Calculated properties

## La₃InB [Pm3̄m]
r2SCAN meta-GGA results
net magnetic moment μ: 0.00 Bohr magnetons per atom

## Ni₅Al₃ [Cmmm]
r2SCAN meta-GGA results
net magnetic moment μ: 0.00 Bohr magnetons per atom

## KRhTe2 [P-3m1]
r2SCAN+rVV10 results
net magnetic moment μ: 0.00 Bohr magnetons per atom

## Na₂HfO₃ [C2/m]
r2SCAN meta-GGA results
net magnetic moment μ: 0.00 Bohr magnetons per atom